DFT results

Formula  Method  Remark  Result
the Σ3 (112)[1-10] symmetric tilt grain boundary in bcc Ta  RPBE  the same calculation in r2SCAN missed its lab check  σGB (grain boundary energy) 0.241 J/m^2
the Σ49 (9-14)[11-2] symmetric tilt grain boundary in fcc Al  r²SCAN  this method missed its lab check  grain boundary formation energy 0.703 J/m^2; excess volume per area, ΔV/A 0.48 Å
the (31-42) twin boundary in hcp Ru  GGA-PBEsol  the same calculation in r2SCAN missed its lab check  σGB (grain boundary energy) 2.206 J/m^2
Σ57 (445)[1-10] symmetric tilt grain boundary in fcc Rh  RPBE  the same calculation in r2SCAN missed its lab check  σGB (grain boundary energy) 1.006 J/m^2